First-principles data

Task: estimate the r2SCAN meta-GGA result for Eu3 Pd2 Sn2 (space group Pbcm).
Answer: Eu 5d PDOS at EF (states/eV/Eu atom) 0.43, Eu 4f PDOS at EF (states/eV/Eu atom) 0.68, Pd 4d PDOS at EF (states/eV/Pd atom) 0.26, Sn 5s PDOS at EF (states/eV/Sn atom) 0.021 and Sn 5p PDOS at EF (states/eV/Sn atom) 0.60

Task: estimate the r2SCAN meta-GGA result for Ru2 Y3 (space group P6₃/m).
Answer: Y 4d PDOS at EF (states/eV/Y atom) 0.50 and Ru 4d PDOS at EF (states/eV/Ru atom) 0.47

Task: estimate the r2SCAN meta-GGA result for Mg4RhPt (space group C2/m).
Answer: Rh 4d PDOS at EF (states/eV/Rh atom) 0.30 and Pt 5d PDOS at EF (states/eV/Pt atom) 0.13

Q: What does r2SCAN meta-GGA give for CaAg2Sb2 (space group Cmcm)?
A: The Ca 3d PDOS at EF (states/eV/Ca atom) is 0.28, the Ag 4d PDOS at EF (states/eV/Ag atom) is 0.076, the Sb 5s PDOS at EF (states/eV/Sb atom) is 0.019 and the Sb 5p PDOS at EF (states/eV/Sb atom) is 0.56.